Calculated properties

With DFT-PBEsol, we obtain for Fe3NiB2 in Fmm2 (+2% biaxial strain in the (001) plane, other dimensions held) a net magnetic moment of 1.00 μB per atom.
Calculations on IrMn in No. 123 with SCAN yield a net magnetic moment of 0.00 μB per atom.
Calculations on MoVS4 in No. 187 (-3.6% isotropic strain within the (0001) plane) with PBE+D3(BJ) yield a net magnetic moment of 0.09 μB per atom.
With DFT-PBEsol, we obtain for CrFe4B2Si in No. 140 (pressurized to 10 GPa) a net magnetic moment of 0.59 μB per atom.
Calculations on FePtNi6 in No. 25 (+2% isotropic strain within the (010) plane) with revPBE yield a net magnetic moment of 0.87 μB per atom.
With DFT-PBEsol, we obtain for MgCoO2 in No. 26 (-1.5% isotropic strain within the (001) plane) a net magnetic moment of 0.00 μB per atom.
Calculations on SbVS4 in No. 156 (-3% biaxial strain parallel to (0001), zero out-of-plane strain) with vdW-DF-cx yield a net magnetic moment of 0.15 μB per atom.
Calculations on Ag2CrGeO5 in No. 129 with PBE+U yield a net magnetic moment of 0.22 μB per atom.
Calculations on MnFeF4 in Cmmm with RPBE yield a net magnetic moment of 0.17 μB per atom.
With rev-vdW-DF2, we obtain for V2SbTe2 in P63/mmc a net magnetic moment of 0.56 μB per atom.
With DFT-PBE, we obtain for Ni4Zn in No. 166 ([0001] axis strained uniaxially by -1.6%) (remark: doubtful) a net magnetic moment of 0.33 μB per atom.
Calculations on PtNiCu2 in R3m with DFT-PBEsol yield a net magnetic moment of 0.11 μB per atom.
Calculations on Li3Fe3PdO8 in R-3m (+1.6% biaxial strain in the (0001) plane) with DFT-HSE06 yield a net magnetic moment of 1.00 μB per atom.
With PW91, we obtain for a sheet of CoBrCl (biaxial strain ε_∥ = +0.5%) a net magnetic moment of 1.00 μB per atom.
Calculations on TaVSe5 in P2/m with HSEsol yield a net magnetic moment of 0.10 μB per atom.
With DFT-PBE, we obtain for Lu2VCrO6 in No. 123 (at the lattice parameters of Pr2VCrO6) a net magnetic moment of 0.49 μB per atom.